First-principles data

When a Mg atom (in C5H5Mg; bonded to 5 C, and to 2 Ru and Al of the surface) of reacted MgCp2 (split into C5H5Mg (on Al and Ru) and C5H5 (on Ru)) on bare RuAl(110) (coverage 1.00 per nm²) is calculated with r2SCAN on r2SCAN+rVV10 geometries (remark: other products may be lower), the atoms-in-molecules (AIM) charge on Mg in the ground state is 1.51 e, the final-state Bader charge of Mg, including the core-hole charge is 1.21 e and the number of electrons gained by the adsorbate on core-hole formation from Bader analysis, which overestimates the charge transfer is 1.25.